Calculated properties

crystal & symmetry & case & functional & result & experiment \\
\hline
SnGeSe2 & - & 2D sheet & DFT-PBE & lattice parameter a 4.108 Å; lattice parameter b 4.429 Å; mean nearest-neighbour (NN) spacing 2.625 Å; thickness d from the bottommost to the topmost atom 2.692 Å; shortest Ge–X distance (X in the first shell) 2.548 Å; largest Ge–ligand distance in the first coordination shell 2.687 Å & - \\
HfSiO4 & Fmmm & +1.2% biaxial strain in the (100) plane & DFT-PBEsol & lattice parameter a 5.494 Å; lattice parameter b 13.69 Å; lattice constant c 15.14 Å; calculated density 3.156 g cm⁻³; mean nearest-neighbour (NN) spacing 1.726 Å; shortest Hf–X distance (X in the first shell) 1.910 Å & unstrained HfSiO4 (hafnon, I41/amd): density 6.97 g/cm³ (calculated from X-ray cell, synthetic) \\
Mg4SiGe & R-3m & +0.8% biaxial strain in the (0001) plane & DFT-PBE & lattice parameter a 4.553 Å; lattice constant c 22.03 Å; calculated density 2.493 g cm⁻³; mean nearest-neighbour (NN) spacing 2.757 Å; shortest Ge–X distance (X in the first shell) 2.768 Å; largest Ge–ligand distance in the first coordination shell 2.787 Å & - \\
In2Al8P5Sb5 & Cm, no. 8 & - & DFT (r2SCAN) & lattice parameter a 21.73 Å; lattice parameter b 4.161 Å; lattice constant c 11.76 Å; calculated density 3.925 g cm⁻³; mean nearest-neighbour (NN) spacing 2.472 Å; angle between the a and c axes of the conventional cell 105.8 degrees & - \\
CoPt3GeSi3 & Pm, no. 6 & (010) biaxial strain, ε = -2% & DFT-PBE & lattice parameter a 5.398 Å; lattice parameter b 3.653 Å; lattice constant c 5.885 Å; calculated density 11.46 g cm⁻³; mean nearest-neighbour (NN) spacing 2.377 Å; shortest Ge–X distance (X in the first shell) 2.365 Å & - \\
gallium aluminum nitride GaAl2N3 & P3m1, no. 156 & - & DFT-PBEsol & lattice parameter a 3.124 Å; lattice constant c 7.650 Å; calculated density 4.256 g cm⁻³; mean nearest-neighbour (NN) spacing 1.901 Å & - \\
magnesium cadmium zinc oxide Mg3CdZn4O8 & Pm, no. 6 & - & DFT-PBE & lattice parameter a 7.848 Å; lattice parameter b 3.327 Å; lattice constant c 7.855 Å; calculated density 4.673 g cm⁻³; mean nearest-neighbour (NN) spacing 2.002 Å; angle between the a and c axes of the conventional cell 95.03 degrees & - \\
cobalt chromium oxide CoCr3O7 & R-3, no. 148 & - & PBE+U & lattice parameter a 7.755 Å; lattice constant c 14.46 Å & - \\